With DFT-PBEsol, we obtain for RuIr3Si2 [Pmc21] a ΔHf of -0.51 eV per atom.
Calculations on PdPtMn2 [No. 47] with PET-OMat-S (machine-learned potential) (remark: not the ground state) yield a ΔHf of -0.30 eV per atom.
With DFT-HSE06, we obtain for Na2Ba2SeSF2 [No. 74] a ΔHf of -2.51 eV per atom.
Calculations on Zr3Ti3Sn2 [Pm] with DFT-PBEsol yield a ΔHf of -0.34 eV per atom.
Calculations on TaHf3SiC [No. 39] with MS-PBEl yield a ΔHf of -0.39 eV per atom.
With WC, we obtain for AlIn2ScN4 [No. 6] (remark: doubtful: it includes the strain energy of another functional's geometry) a ΔHf of -0.77 eV per atom.
Calculations on Be4Sn4P6BiSb [No. 1] with DFT-r2SCAN yield a ΔHf of -0.16 eV per atom.
With DFT-HSE06, we obtain for Sn4Cu2Au [No. 166] (remark: doubtful: it includes the strain energy of another functional's geometry) a ΔHf of -0.03 eV per atom.